Q: What does r2SCAN+rVV10 give for C4H12N2NiO6S2 (space group P21/c)?
A: The bulk over shear modulus is 1.64, the longitudinal sound speed is 4.40 km/s, the transverse sound speed is 2.55 km/s, the mean sound speed is 2.83 km/s, the Debye temperature is 411 K and the minimum lattice thermal conductivity is 1.3 W/(m K).

Task: estimate the r²SCAN result for NbRhIr4 (space group Cmmm) (remark: metallic, and in good metals electrons carry most of the heat).
Answer: bulk over shear modulus 1.69, longitudinal sound speed 5.68 km/s, transverse sound speed 3.27 km/s, mean sound speed 3.63 km/s, Debye temperature 442 K and minimum lattice thermal conductivity 1.1 W/(m K)

Q: What does r2SCAN+U give for Mn2SiF8 (space group C2/m)?
A: The bulk over shear modulus is 3.18, the longitudinal sound speed is 5.76 km/s, the transverse sound speed is 2.71 km/s, the mean sound speed is 3.05 km/s, the Debye temperature is 408 K and the minimum lattice thermal conductivity is 1.3 W/(m K).

Task: estimate the r²SCAN result for Zr3IrPdAuZn3 (space group P-6) (remark: metallic, and in good metals electrons carry most of the heat).
Answer: bulk over shear modulus 2.75, longitudinal sound speed 4.58 km/s, transverse sound speed 2.26 km/s, mean sound speed 2.54 km/s, Debye temperature 291 K and minimum lattice thermal conductivity 0.75 W/(m K)

Q: What does r2SCAN+rVV10 give for GeSe (space group R-3m)?
A: The bulk over shear modulus is 1.47, the longitudinal sound speed is 3.45 km/s, the transverse sound speed is 2.06 km/s, the mean sound speed is 2.28 km/s, the Debye temperature is 236 K and the minimum lattice thermal conductivity is 0.51 W/(m K).

Q: What does r2SCAN+rVV10 give for Ag2In2Te3S (space group C2)?
A: The bulk over shear modulus is 3.27, the longitudinal sound speed is 3.30 km/s, the transverse sound speed is 1.54 km/s, the mean sound speed is 1.73 km/s, the Debye temperature is 164 K and the minimum lattice thermal conductivity is 0.36 W/(m K).

Task: estimate the r²SCAN result for NaAl(SO4)2 (space group C2/m).
Answer: bulk over shear modulus 1.36, longitudinal sound speed 5.93 km/s, transverse sound speed 3.62 km/s, mean sound speed 3.99 km/s, Debye temperature 525 K and minimum lattice thermal conductivity 1.4 W/(m K)

Task: estimate the r²SCAN result for Ti6CoP2 (space group P-62m) (remark: metallic, and in good metals electrons carry most of the heat).
Answer: bulk over shear modulus 1.68, longitudinal sound speed 7.40 km/s, transverse sound speed 4.27 km/s, mean sound speed 4.74 km/s, Debye temperature 576 K and minimum lattice thermal conductivity 1.5 W/(m K)

Task: estimate the r²SCAN result for Y3BiO7 (space group P-1).
Answer: bulk over shear modulus 1.99, longitudinal sound speed 6.27 km/s, transverse sound speed 3.44 km/s, mean sound speed 3.84 km/s, Debye temperature 476 K and minimum lattice thermal conductivity 1.3 W/(m K)

Q: What does r²SCAN give for Pt5Sn (space group Cmmm) (remark: metallic, and in good metals electrons carry most of the heat)?
A: The bulk over shear modulus is 4.50, the longitudinal sound speed is 4.02 km/s, the transverse sound speed is 1.66 km/s, the mean sound speed is 1.88 km/s, the Debye temperature is 223 K and the minimum lattice thermal conductivity is 0.65 W/(m K).

Q: What does r²SCAN give for LaCo6Zn6 (space group Immm) (remark: metallic, and in good metals electrons carry most of the heat)?
A: The bulk over shear modulus is 2.50, the longitudinal sound speed is 4.71 km/s, the transverse sound speed is 2.41 km/s, the mean sound speed is 2.70 km/s, the Debye temperature is 333 K and the minimum lattice thermal conductivity is 0.91 W/(m K).

Q: What does r²SCAN give for MnPd3Pt4 (space group I4/mmm) (remark: metallic, and in good metals electrons carry most of the heat)?
A: The bulk over shear modulus is 3.00, the longitudinal sound speed is 4.38 km/s, the transverse sound speed is 2.10 km/s, the mean sound speed is 2.37 km/s, the Debye temperature is 286 K and the minimum lattice thermal conductivity is 0.79 W/(m K).